the reaction RuO4* → RuO3* + O* on Al-terminated RuAl(100) precovered with 16.7 H per nm², 1.07 nm² cell
functional: optB88-vdW//rev-vdW-DF2
remark: the same calculation in rev-vdW-DF2 missed its lab check on clean surfaces' barriers; the saddle has no imaginary mode on a rigid slab; the surface itself rearranges; the layer rearranges into a higher form than its reference, and a lower one may exist
apparent activation energy relative to the gas-phase reactant: -6.84 eV
change in apparent activation energy relative to the clean surface, both measured from the gas phase: 0.74 eV

the reaction SiH2I2* → SiHI2* + H* on Si-terminated tetragonal MoSi2(112) precovered with 9.7 CO per nm², 1.24 nm² cell
functional: r2SCAN+rVV10//rev-vdW-DF2
remark: the same calculation in rev-vdW-DF2 missed its lab check on clean surfaces' barriers; the layer has a lower arrangement that the search missed; the surface itself rearranges; counts from the reactant's rearranged layer; the top may be too high, as its layer is in a higher form than the reactant's; may include a further rebuilding of the surface
apparent activation energy relative to the gas-phase reactant: 3.23 eV

reaction Ni(iPr-dad)2* → Ni(iPr-dad)* + iPr-dad* on Ni/Si-terminated NiSi(111) precovered with 2.6 H per nm², 1.54 nm² cell, iPr-dad: 1,4-diisopropyl-1,4-diazabutadiene
functional: optB88-vdW//rev-vdW-DF2
remark: the same calculation in rev-vdW-DF2 missed its lab check on clean surfaces' barriers; the layer rearranges into a higher form than its reference, and a lower one may exist; any barrier to entering the layer is left out; DFT didn't follow the whole path; the saddle is mainly another motion than the bond's breaking
apparent activation energy relative to the gas-phase reactant: -0.57 eV

the reaction Ru(cymene)(chd)* → Ru(chd)* + cymene* on Ru(0001) precovered with 5.0 O per nm², 1.59 nm² cell, chd: 1,3-cyclohexadiene, cymene: p-cymene
functional: optB88-vdW//rev-vdW-DF2
remark: the same calculation in rev-vdW-DF2 missed its lab check on clean surfaces' barriers; any barrier to entering the layer is left out; DFT didn't follow the whole path
apparent activation energy relative to the gas-phase reactant: -0.50 eV

elementary step SiH2F2* → SiH2F* + F* at the Co/Si-terminated (110) surface of CoSi2
functional: RPBE//rev-vdW-DF2
remark: a lower path, on which other bonds change too, may exist; it probably has a faster way to split; a reactant or product has no intact minimum
apparent activation energy relative to the gas-phase reactant: 1.21 eV

the reaction CH3CH2OH* → CH3CH2O* + H* on Ir(111) precovered with 1.9 (Cp) per nm², 1.61 nm² cell
functional: RPBE//rev-vdW-DF2
remark: the layer has a lower arrangement that the search missed; any barrier to entering the layer is left out
apparent activation energy relative to the gas-phase reactant: 1.01 eV

the reaction Al(CH3)2Cl* → Al(CH3)2* + Cl* on Al/Rh-terminated RhAl(110) precovered with 15.8 Rh per nm², 1.01 nm² cell
functional: r2SCAN+rVV10//rev-vdW-DF2
remark: the same calculation in rev-vdW-DF2 missed its lab check on clean surfaces' barriers
apparent activation energy relative to the gas-phase reactant: -2.58 eV
change in apparent activation energy relative to the clean surface, both measured from the gas phase: -0.75 eV

the reaction Ni(CH2CHCH2)(Cp)* → Ni(CH2CCH2)(Cp)* + H* on Ni-terminated δ-Ni2Si(100) (axes b < a < c) precovered with 2.9 N(CH3)2 per nm², 1.05 nm² cell
functional: optB88-vdW//rev-vdW-DF2
remark: the same calculation in rev-vdW-DF2 missed its lab check on clean surfaces' barriers; the layer rearranges into a higher form than its reference, and a lower one may exist
apparent activation energy relative to the gas-phase reactant: 0.00 eV